1. Rh2MnGe [Fm-3m], at the lattice parameters of MnCo2Ge: DFT (PBE) net magnetic moment μ 1.11 μ_B/atom; vs experiment: unstrained Rh2MnGe (L2_1 Heusler, Fm-3m): saturation moment per atom 1.16 μB
2. AlAg2Co [P3m1], uniaxial strain ∥ [11-20]: +1.5%: DFT (PBEsol) net magnetic moment μ 0.26 μ_B/atom
3. VTiO4 [Cmmm], +3% biaxial (001) strain at constant perpendicular cell length: DFT (LDA) net magnetic moment μ 0.16 μ_B/atom
4. Al2CoMn [P4/mmm]: DFT (PBE) net magnetic moment μ 0.38 μ_B/atom
5. FeBe8Si4 [C2/m]: DFT (PBE) net magnetic moment μ 0.00 μ_B/atom
6. CuCoMn2Sb2 [R3m]: SCAN net magnetic moment μ 1.34 μ_B/atom
7. Ni5Co4Fe3 [Pmm2], [001], [010] shear strain component = +5.4%: DFT (PBEsol) net magnetic moment μ 1.44 μ_B/atom
8. Ruddlesden–Popper Sr3V2O7 [I4/mmm]: DFT (PBE) net magnetic moment μ 0.11 μ_B/atom
9. VNbHf2O8 [Cmm2], uniaxial strain ∥ [100]: -1%: DFT (PBEsol) net magnetic moment μ 0.17 μ_B/atom
10. Ni2PdCo [Pmm2], biaxial ε∥ = -1.2%, (010) plane: DFT (PBEsol) net magnetic moment μ 0.85 μ_B/atom
11. Pb2FeMnY2 [P-4m2]: DFT (PBEsol) net magnetic moment μ 1.01 μ_B/atom
12. WNiO4 [P2/c], uniaxial strain ∥ [100]: +1%: DFT (PBEsol) (remark: not the ground state) net magnetic moment μ 0.33 μ_B/atom
13. NiFe3B2 [Fmm2], ε = -3% along [001], all other strain components zero: DFT (PBEsol) net magnetic moment μ 0.92 μ_B/atom
14. Ru4GeSi [P-6m2]: DFT (PBE) net magnetic moment μ 0.07 μ_B/atom
15. NiPdCoMn [Pmmm], biaxial ε∥ = -2%, (100) plane: DFT (PBE) net magnetic moment μ 1.53 μ_B/atom
16. Ni5Co4Fe2Mn [Pmmm], uniaxial strain ∥ [001]: +1.2%: DFT (PBEsol) net magnetic moment μ 1.36 μ_B/atom